With r2SCAN, we obtain for SrAl2O4 (space group P2_1) (-1.5% biaxial strain in (010), no Poisson relaxation) a threshold energy for strong absorption (10 per micrometer) of 6.521 eV, an optical reflectance for 589 nm light of 6.426 %, an optical constant n at 589 nm of 1.679, a k (589 nm) of 0.000, an optical constant n at 193 nm of 2.003 and a k (193 nm) of 0.133. In the lab, unstrained SrAl2O4 (P21) shows a refractive index of 1.663 (at 589 nm, greatest principal value).

Calculations on thortveitite-type Mg2As2O7 (space group C2/m) with mTASK yield a threshold energy for strong absorption (10 per micrometer) of 6.661 eV, an optical reflectance for 589 nm light of 5.572 %, an optical constant n at 589 nm of 1.618, a k (589 nm) of 0.000, an optical constant n at 193 nm of 1.923 and a k (193 nm) of 0.073.

With TASK, we obtain for Sr4TaNbN2O6 (space group Amm2) a threshold energy for strong absorption (10 per micrometer) of 3.838 eV, an optical reflectance for 589 nm light of 14.27 %, an optical constant n at 589 nm of 2.186, a k (589 nm) of 0.222, an optical constant n at 193 nm of 1.770 and a k (193 nm) of 0.866.

Calculations on AuAlSnSe4 (space group C2) (I-4 atomic arrangement) with B1WC yield a threshold energy for strong absorption (10 per micrometer) of 1.973 eV, an optical reflectance for 589 nm light of 35.04 %, an optical constant n at 589 nm of 3.733, a k (589 nm) of 0.764, an optical constant n at 193 nm of 2.316 and a k (193 nm) of 2.014.

With r2SCAN, we obtain for ScAl6GaN8 (space group P3m1) (+2.4% strain applied along the [0001] axis) a threshold energy for strong absorption (10 per micrometer) of 4.242 eV, an optical reflectance for 589 nm light of 14.64 %, an optical constant n at 589 nm of 2.239, a k (589 nm) of 0.000, an optical constant n at 193 nm of 2.688 and a k (193 nm) of 0.741.

With HSE06, we obtain for AgH2OCl (space group Pmma) (under biaxial strain of -1% in the (001) plane) a threshold energy for strong absorption (10 per micrometer) of 5.228 eV, an optical reflectance for 589 nm light of 8.030 %, an optical constant n at 589 nm of 1.791, a k (589 nm) of 0.000, an optical constant n at 193 nm of 1.944 and a k (193 nm) of 0.481.

Calculations on Li2O (space group Pnma) with DD-PBE0 yield a threshold energy for strong absorption (10 per micrometer) of 9.191 eV, an optical reflectance for 589 nm light of 5.100 %, an optical constant n at 589 nm of 1.583, a k (589 nm) of 0.000, an optical constant n at 193 nm of 1.720 and a k (193 nm) of 0.000. When Li2O (antifluorite (C1), Fm-3m) is measured, the refractive index is 1.644 (at 589 nm).

With PBEsol, we obtain for wurtzite GaAs (space group P6_3mc) (+5.4% shear deformation between [0001] and [1-100]) a threshold energy for strong absorption (10 per micrometer) of 1.928 eV, an optical reflectance for 589 nm light of 40.47 %, an optical constant n at 589 nm of 4.374, a k (589 nm) of 0.715, an optical constant n at 193 nm of 1.004 and a k (193 nm) of 2.539. In the lab, unstrained GaAs (cubic -43m, F-43m) shows a refractive index of 3.6.

Calculations on Tl2ZnF4 (space group I4/mmm) (+2% biaxial strain in (001), no Poisson relaxation) with r2SCAN yield a threshold energy for strong absorption (10 per micrometer) of 4.413 eV, an optical reflectance for 589 nm light of 9.641 %, an optical constant n at 589 nm of 1.901, a k (589 nm) of 0.000, an optical constant n at 193 nm of 1.911 and a k (193 nm) of 0.749.

Calculations on CsMg3ZnPAs2 (space group Pmm2) (-1% biaxial strain in the (010) plane) with GAM yield a threshold energy for strong absorption (10 per micrometer) of 2.275 eV, an optical reflectance for 589 nm light of 32.13 %, an optical constant n at 589 nm of 3.586, a k (589 nm) of 0.321, an optical constant n at 193 nm of 1.039 and a k (193 nm) of 1.917.

Calculations on InAlGe2O7 (space group C2/m) with HSE06 yield a threshold energy for strong absorption (10 per micrometer) of 5.588 eV, an optical reflectance for 589 nm light of 8.827 %, an optical constant n at 589 nm of 1.845, a k (589 nm) of 0.000, an optical constant n at 193 nm of 2.159 and a k (193 nm) of 0.306.

Calculations on Li2TlAsS4 (space group I-42m) with DD-r2SCANH yield a threshold energy for strong absorption (10 per micrometer) of 4.207 eV, an optical reflectance for 589 nm light of 16.81 %, an optical constant n at 589 nm of 2.390, a k (589 nm) of 0.000, an optical constant n at 193 nm of 2.473 and a k (193 nm) of 1.419.

With PBEsol, we obtain for MgPbHg6Se8 (space group Pm) a threshold energy for strong absorption (10 per micrometer) of 1.520 eV, an optical reflectance for 589 nm light of 31.09 %, an optical constant n at 589 nm of 3.254, a k (589 nm) of 0.889, an optical constant n at 193 nm of 1.889 and a k (193 nm) of 1.893.

With r2SCAN, we obtain for SrAsH (space group R3m) (-1.5% biaxial strain in the (0001) plane) a threshold energy for strong absorption (10 per micrometer) of 2.169 eV, an optical reflectance for 589 nm light of 28.17 %, an optical constant n at 589 nm of 3.210, a k (589 nm) of 0.391, an optical constant n at 193 nm of 2.042 and a k (193 nm) of 1.917.

With r2SCAN, we obtain for Ba2Sc2O5 (space group C2/m) a threshold energy for strong absorption (10 per micrometer) of 4.867 eV, an optical reflectance for 589 nm light of 11.76 %, an optical constant n at 589 nm of 2.044, a k (589 nm) of 0.000, an optical constant n at 193 nm of 2.517 and a k (193 nm) of 1.065.

Calculations on anorpiment (As2S3) (pressurized to 1 GPa) with HSEsol yield a threshold energy for strong absorption (10 per micrometer) of 3.169 eV, an optical reflectance for 589 nm light of 23.46 %, an optical constant n at 589 nm of 2.878, a k (589 nm) of 0.000, an optical constant n at 193 nm of 2.317 and a k (193 nm) of 2.044. Experiment gives As2S3 (amorphous, glass) at ambient pressure a refractive index of 2.46 (at 1150 nm).

With HSE06, we obtain for Sb2S3 (space group R-3c) a threshold energy for strong absorption (10 per micrometer) of 2.381 eV, an optical reflectance for 589 nm light of 33.44 %, an optical constant n at 589 nm of 3.740, a k (589 nm) of 0.090, an optical constant n at 193 nm of 1.201 and a k (193 nm) of 2.219. When Sb2S3 (amorphous) is measured, the refractive index is 2.943 (at 800 nm, ellipsometry).

With HSE06, we obtain for La6IrO12 (space group R-3) (under biaxial strain of +2% in the (0001) plane) (remark: doubtful: the run may have ended in a false, metastable or unconverged electronic or spin state) a threshold energy for strong absorption (10 per micrometer) of 1.537 eV, an optical reflectance for 589 nm light of 18.46 %, an optical constant n at 589 nm of 1.952, a k (589 nm) of 0.928, an optical constant n at 193 nm of 2.530 and a k (193 nm) of 0.972.

With MS0, we obtain for In3GaAl2As5P (space group Cm) a threshold energy for strong absorption (10 per micrometer) of 2.200 eV, an optical reflectance for 589 nm light of 34.28 %, an optical constant n at 589 nm of 3.785, a k (589 nm) of 0.374, an optical constant n at 193 nm of 1.343 and a k (193 nm) of 2.667.

Calculations on CuAlS2 (space group R3m) with r2SCAN50 yield a threshold energy for strong absorption (10 per micrometer) of 6.242 eV, an optical reflectance for 589 nm light of 15.00 %, an optical constant n at 589 nm of 2.264, a k (589 nm) of 0.000, an optical constant n at 193 nm of 2.979 and a k (193 nm) of 0.173. In the lab, CuAlS2 (chalcopyrite, I-42d) shows a refractive index of 2.4.

Calculations on Mg3ZnS3Te (space group Pm) with TASK yield a threshold energy for strong absorption (10 per micrometer) of 4.878 eV, an optical reflectance for 589 nm light of 11.70 %, an optical constant n at 589 nm of 2.040, a k (589 nm) of 0.000, an optical constant n at 193 nm of 2.615 and a k (193 nm) of 0.874.

Calculations on MoO3-II (-1.5% biaxial strain in (001), no Poisson relaxation) with rev-vdW-DF2 yield a threshold energy for strong absorption (10 per micrometer) of 2.935 eV, an optical reflectance for 589 nm light of 24.28 %, an optical constant n at 589 nm of 2.943, a k (589 nm) of 0.000, an optical constant n at 193 nm of 1.750 and a k (193 nm) of 1.062. Measurements on unstrained MoO3 (Pnma) find a refractive index of 2.3.

With r2SCAN, we obtain for GeZrO3 (space group Pm-3m) a threshold energy for strong absorption (10 per micrometer) of 2.750 eV, an optical reflectance for 589 nm light of 28.31 %, an optical constant n at 589 nm of 3.272, a k (589 nm) of 0.069, an optical constant n at 193 nm of 1.405 and a k (193 nm) of 1.562.

Calculations on Sr2SnO4 (space group P4_2/ncm) (-0.5% strain applied along the [001] axis) with r2SCAN yield a threshold energy for strong absorption (10 per micrometer) of 4.763 eV, an optical reflectance for 589 nm light of 10.23 %, an optical constant n at 589 nm of 1.941, a k (589 nm) of 0.000, an optical constant n at 193 nm of 2.449 and a k (193 nm) of 0.571.

With PBEsol, we obtain for Zn3Se2Te (space group I-4m2) (+1% strain applied along the [100] axis) a threshold energy for strong absorption (10 per micrometer) of 2.490 eV, an optical reflectance for 589 nm light of 28.21 %, an optical constant n at 589 nm of 3.245, a k (589 nm) of 0.244, an optical constant n at 193 nm of 1.805 and a k (193 nm) of 2.242.

Calculations on Rb4NaLiB2P4 (space group Cm) (on the lattice of K4NaLiB2P4) with r2SCAN yield a threshold energy for strong absorption (10 per micrometer) of 2.573 eV, an optical reflectance for 589 nm light of 21.14 %, an optical constant n at 589 nm of 2.702, a k (589 nm) of 0.000, an optical constant n at 193 nm of 1.673 and a k (193 nm) of 1.093.

Calculations on Ti4Co3IrAs4 (space group P-43m) with evGW0@r2SCAN yield a threshold energy for strong absorption (10 per micrometer) of 2.713 eV, an optical reflectance for 589 nm light of 41.42 %, an optical constant n at 589 nm of 4.611, a k (589 nm) of 0.003, an optical constant n at 193 nm of 1.982 and a k (193 nm) of 2.214.

With mBJ, we obtain for cubic double perovskite Sr2AlTaO6 a threshold energy for strong absorption (10 per micrometer) of 5.713 eV, an optical reflectance for 589 nm light of 10.39 %, an optical constant n at 589 nm of 1.951, a k (589 nm) of 0.000, an optical constant n at 193 nm of 2.488 and a k (193 nm) of 1.526.

With r2SCAN, we obtain for Li2AlGaSe4 (space group I-4) a threshold energy for strong absorption (10 per micrometer) of 3.601 eV, an optical reflectance for 589 nm light of 17.54 %, an optical constant n at 589 nm of 2.441, a k (589 nm) of 0.000, an optical constant n at 193 nm of 2.383 and a k (193 nm) of 1.892.

Calculations on Cd5Be3S7Te (space group Cm) with GW (G0W0 from r2SCAN) yield a threshold energy for strong absorption (10 per micrometer) of 4.039 eV, an optical reflectance for 589 nm light of 17.32 %, an optical constant n at 589 nm of 2.426, a k (589 nm) of 0.000, an optical constant n at 193 nm of 2.591 and a k (193 nm) of 1.458.

With r2SCAN, we obtain for Pb3GeSe4 (space group I4/mmm) a threshold energy for strong absorption (10 per micrometer) of 1.351 eV, an optical reflectance for 589 nm light of 54.61 %, an optical constant n at 589 nm of 5.698, a k (589 nm) of 2.313, an optical constant n at 193 nm of 0.812 and a k (193 nm) of 1.435.

With r2SCAN, we obtain for Ra2LaOsO6 (space group Fm-3m) (under biaxial strain of +3% in the (001) plane) a threshold energy for strong absorption (10 per micrometer) of 3.129 eV, an optical reflectance for 589 nm light of 17.18 %, an optical constant n at 589 nm of 2.416, a k (589 nm) of 0.002, an optical constant n at 193 nm of 2.622 and a k (193 nm) of 1.244.